Calculated properties

| crystal | symmetry | system | theory | result |
|---|---|---|---|---|
| Cd2SSe | #115 | (001) plane strained biaxially by -3% | PBEsol | min. optical phonon freq. at Γ (imag. as negative) 40.81 cm-1 |
| Cd2CaSb2 | #164 | lattice fixed to that of CaMn2Sb2 | PET-OMat-S (machine-learned potential) | min. optical phonon freq. at Γ (imag. as negative) 49.63 cm-1 |
| Sr4GeBr4 | #215 | - | LDA | min. optical phonon freq. at Γ (imag. as negative) 38.36 cm-1 |
| GaAlP2 | P-4m2 | - | PBEsol | min. optical phonon freq. at Γ (imag. as negative) 116.5 cm-1; ⟨ε∞⟩ 9.457 |
| CuScTe2 | #156 | under uniaxial strain of +2% in the [11-20] direction, other dimensions fixed | PBE | min. optical phonon freq. at Γ (imag. as negative) 61.73 cm-1 |
| InTi3N4 | #221 | - | PBE | min. optical phonon freq. at Γ (imag. as negative) 128.3 cm-1 |
| NaCl-type ScS | - | (110) plane strained biaxially by +0.75% | PET-OMAD-S (machine-learned potential) | min. optical phonon freq. at Γ (imag. as negative) 317.7 cm-1 |
| CrBr3 | - | isolated sheet | r²SCAN | min. optical phonon freq. at Γ (imag. as negative) 68.91 cm-1 |